We ran HSE06 on ordered Ba₀.₅Sr₀.₅Al₂Te₂Se₂ in C222 and found that its average volume per atom is 31.8 Å^3/atom.
We ran PET-OMat-S (machine-learned potential) on Co3Pt in I4/mmm and found that its average volume per atom is 11.5 Å^3/atom.